{"formula": "MnAlSi", "sg": "I4mm", "xc": "r2SCAN", "lattice parameter along the a axis [Å]": 2.998, "c lattice constant [Å]": 7.918, "D_calc [g/cm^3]": 5.133, "average nearest-neighbor distance [Å]": 2.431, "average distance from Si to its 14 nearest neighbors [Å]": 2.659}
{"formula": "MgBi2Te4", "case": "nanosheet", "xc": "r2SCAN", "VBM depth below vacuum [eV]": 5.4}
{"formula": "SrCaTe4", "sg": "P4/nbm", "xc": "N12", "atomic volume [Å3/atom]": 32}
{"formula": "SrCa4S5", "sg": "C2/m", "case": "(110) face, slab thickness = 11.4 Å", "xc": "PBEsol", "calculated direct band gap [eV]": 2.063}